{"compound": "Cd₅HgS₂Se₄", "space_group": "P3", "method": "DFT (r2SCAN)", "calculated widest gap near the Fermi level [eV]": 0.887, "calculated gap between filled and empty levels [eV]": 0.887}
{"compound": "Y₃In₄", "space_group": "R-3", "system": "Bᵢ⁰ center, 28-atom supercell", "method": "DFT (r2SCAN)", "largest shift of a host atom [Å]": 0.571}
{"compound": "W8Mo", "space_group": "I4/mmm", "system": "(110) surface, 20.0 Å film", "method": "r2SCAN+SOC", "work function [eV]": 4.9}
{"compound": "Pt3PdNi2Si6", "space_group": "Pmm2", "method": "optB86b-vdW", "remark": "doubtful: it includes the strain energy of another functional's geometry", "formation energy [eV/atom]": -0.5}
{"compound": "Pd3In", "space_group": "Pm-3m", "system": "Li substituting for In, 1 in 8", "method": "MACE-MPA-0 (machine-learned potential)", "substitution energy [eV]": 0.9}
{"compound": "LiNi₂Si", "system": "(110)-oriented film, thickness ~10 Å, Cd replacing the outermost Li atoms", "method": "DFT-PBEsol", "density of states within about 0.2 eV of the Fermi level [states/eV per atom]": 0.578}
{"compound": "Ca₂MgO₃ (001) surface", "space_group": "Immm", "system": "slab thickness = 9.8 Å", "method": "hybrid DFT (HSE06)", "surface energy [J/m2]": 1.5}
{"compound": "Rb2NiBr5", "space_group": "I4mm", "system": "(100) surface, 11.1 Å film", "method": "PBEsol+DMFT", "largest lasting moment of a d shell in the paramagnet [μB]": 1.148, "largest instantaneous moment of a d shell [μB]": 1.467}